First-principles data

Formula, Space group, Case, Method, N(E) within ~0.4 eV of EF [states/eV per atom]
TiCoCu2, Fmmm, -, LDA, 0.437
B2 Ga1 P3, P3m1, "neutral phosphorus vacancy (site 6 of 6), 48-site supercell", GGA-PBEsol, 0.122
Sb4 Zr3, I4/mmm, "hafnium at the zirconium position (14-fold site), 1/15 substitution", LDA, 0.556
Ta5 Tl3, Cmmm, -, r²SCAN, 0.506